Crystal; Symmetry; Case; Theory; Formation energy from the elements [eV per atom]
NaMn2Te3; C2/m; -; r²SCAN; -0.65
tetragonal Eu3Ta2O8; I41/a; -; r²SCAN; -3.23
Na14Cu7Ti5Sn2O28; C2/m; -; r²SCAN+U; -2.02
monoclinic In5Se2S4; C2/m; -; GGA-PBEsol; -0.52
monoclinic Li2BiSbS4; P2/m; -; r²SCAN+rVV10; -0.81
Ir3Si2; R-3c; -; r²SCAN; -0.45
tetragonal CuAlS2; P-4m2; -; r²SCAN; -0.96
orthorhombic CuZn2Ga; Pmm2; -; r²SCAN+rVV10; -0.01
monoclinic CoAu2AlO4; P2/m; -; r²SCAN; -1.51
cubic Zr6PbTe; Pm-3; -; r²SCAN+rVV10; -0.34
Cu3PaSe4; P-43m; -; HSE; -0.62
trigonal CaMg2P2; P-3m1; -; r²SCANh; -1.16
monoclinic Ti2WC3; C2/m; -; r²SCAN; -0.70
orthorhombic NaLaPt2O6; Pmn21; -; r²SCAN; -1.53
Ge2SbO6; P-31m; -; r²SCAN+rVV10; -1.66
monoclinic Mg3TiWN5; Cm; -; r²SCAN; -1.15
Li3Pb2Lu3Te8; P2/m; -; r²SCAN+rVV10; -1.18
hexagonal In2GaAl2O6N; P63mc; -; r²SCAN; -2.21
monoclinic VBO4; P2/c; -; r²SCAN; -2.50
trigonal Li2Ba3Zr(PO4)4; P-3; -; GGA-PBEsol; -2.83
ThPo7O16; Fm-3m; -; r²SCAN; -1.41
cubic Li7Cu3AlGe4; P-43m; -; r²SCAN+rVV10; -0.32
orthorhombic PdSe2; -; -; r²SCAN; -0.33
orthorhombic Ta4ReRu; Cmmm; -; r²SCAN; -0.40
cubic Ba2MnTiO6; Fm-3m; -; r²SCAN+U; -2.92
monoclinic SrGa2O4; P21/c; -; HSE; -2.33
Co7Ni; P-6m2; -; r²SCAN; 0.01
monoclinic Sc3B3N; C2/m; -; GGA-PBEsol; -1.14
Ba3P; R-3m; -; r²SCAN+rVV10; -0.75
rhombohedral Ba2SnSbN; R3m; -; rev-vdW-DF2; -0.60
MgZn2-type ThTc2; -; non-spin-polarized; r²SCAN; -0.13
orthorhombic RbCu2TaTe4; Pma2; -; r²SCAN; -0.55